Computed values

In the lab, bulk GeO2 (rutile, P42/mnm) shows a band gap of 4.68 eV.
Task: estimate the PBE+D3 result for the (001) surface of GeO2 [I41/amd] (11.4 Å film).
Answer: theoretical bandgap 0.00 eV

Task: estimate the r2SCAN result for Co$_{Pd}^{0}$ (site 1 of 2) in monoclinic ruthenium cobalt palladium silicide (RuCoPd$_2$Si$_8$) [#10] (24-site supercell, all Δμ = 0 relative to the elemental phases) (remark: doubtful: it includes the strain energy of another functional's geometry).
Answer: formation enthalpy -0.42 eV

Task: estimate the PBEsol result for a neutral Mo interstitial in Mo [Im-3m] (32-atom cell).
Answer: electronic DOS in a window of about ±0.4 eV centered on the Fermi energy 0.681 states/eV per atom

Q: What does PBE give for the (10-10) facet of hexagonal GeTe [#194] (slab thickness = 7.4 Å) (remark: doubtful: it includes the strain energy of another functional's geometry)?
A: The specific surface energy is 0.16 J/m².

Task: estimate the HSE06@PBE result for Mg$_{Li}$ in rhombohedral lithium tin chloride (LiSnCl$_3$) [#161] (1 of 6 replaced).
Answer: theoretical maximum gap around the Fermi energy 2.651 eV, theoretical energy gap between occupied and unoccupied states 1.291 eV, net spin magnetic moment per cell 1 Bohr magnetons and largest on-site spin moment 0.245 Bohr magnetons

Task: estimate the PBEsol result for tetragonal hafnium tungsten telluride (HfWTe$_8$) [#89].
Answer: average volume per atom 28.6 Å3/atom

Task: estimate the PBEsol result for V$_{Te}^{0}$ in cubic SnTe (32-site supercell).
Answer: avg. 1NN radial relaxation around the defect (+ outward, − inward) -0.181 angstrom and maximum host-atom displacement 0.607 angstrom

As measured, SiC (P63mc) has a band gap of 3.3 eV (2H, indirect).
Task: estimate the HSE06@PBE result for 2H-SiC.
Answer: theoretical maximum gap around the Fermi energy 3.197 eV and theoretical energy gap between occupied and unoccupied states 3.197 eV

Q: What does PBE give for monoclinic NiPd$_2$PtSiGe$_3$ [#6] (remark: doubtful: it includes the strain energy of another functional's geometry)?
A: The ΔE$_{mix}$ vs. Pm PtPd$_2$NiGe$_4$ and Pm PtPd$_2$NiSi$_4$ is 4.649 meV/atom.

Q: What does revPBE give for the (10-10) facet of hexagonal intermetallic WAl$_5$ [#182] (slab thickness = 12.6 Å)?
A: The electronic DOS in a window of about ±0.2 eV centered on the Fermi energy is 0.332 states/eV per atom.

Q: What does rev-vdW-DF2 give for Sn$_{i}^{0}$ in cubic tin germanide (SnGe) [#216] (32-site supercell)?
A: The electronic DOS in a window of about ±0.4 eV centered on the Fermi energy is 0.234 states/eV per atom.

Task: estimate the MACE-MPA-0 (machine-learned potential) result for Ti$_{i}^{0}$ in orthorhombic SnTiSrBaO$_6$ [#25] (30-site supercell, all Δμ = 0 relative to the elemental phases).
Answer: formation enthalpy 3.62 eV